Q: What does evGW0@PBEsol give for hexagonal WO3 [P6/mmm, #191] (shear strain of +2.25% between the [1-100] and [0001] directions)?
A: The calculated minimum direct energy gap is 2.352 eV.
When unstrained WO3 (P21/c) is measured, the smallest direct gap is 3.5 eV (direct optical gap, photoelectrochemical).

Q: What does evGW@r2SCAN give for Sr3WS6 [C2/m]?
A: The absorption edge at α = 10 μm⁻¹ is 1.838 eV, the R at 589 nm is 42.12 %, the real refractive index (589 nm) is 4.028, the k (589 nm) is 1.599, the real refractive index (193 nm) is 2.501 and the k (193 nm) is 1.217.

Q: What does PET-OMat-S (machine-learned potential) give for Co2 Cu3 Pd2 [Imm2, #44]?
A: The formation energy per atom is 0.06 eV atom⁻¹.

Task: estimate the PBEsol+DMFT result for Mo1 N6 Ta1 W4 [P-6m2, #187] (biaxially strained by +1.5% in the (11-20) plane).
Answer: calculated bandgap 0.00 eV

Task: estimate the HSE06 result for D03 Fe3Al (biaxially strained by +1% in the (111) plane).
Answer: density of states within about 0.2 eV of the Fermi energy 0.461 states/eV per atom, spin polarization around the Fermi energy -47.46 % and largest single-site spin moment (m_max) 2.876 Bohr magnetons
In experiments on unstrained Fe3Al (Fm-3m), the ordered moment is 1.46 μB (for Fe, Fe II site, average).

Task: estimate the r²SCAN result for Co1 Cu3 Pt2 [Pmmm, #47] (biaxially strained by +1.5% in the (001) plane).
Answer: density of states within about 0.2 eV of the Fermi energy 0.491 states/eV per atom, spin polarization around the Fermi energy -34.07 %, largest single-site spin moment (m_max) 2.207 Bohr magnetons, orbital magnetic moment of the most magnetic element 0.056 Bohr magnetons, total energy per atom referenced to zero strain 5.534 meV per atom and average in-plane normal stress (+ tensile, − compressive) 4.564 GPa

Task: estimate the MACE-MPA-0 (machine-learned potential) result for Cu1 N2 O8 Sr2 [C2/m, #12].
Answer: atomic volume 13.8 Å3/atom

Q: What does vdW-DF2 give for CaFeNiSi2 [F222] (remark: doubtful: it includes the strain energy of another functional's geometry)?
A: The formation energy per atom is -0.40 eV atom⁻¹.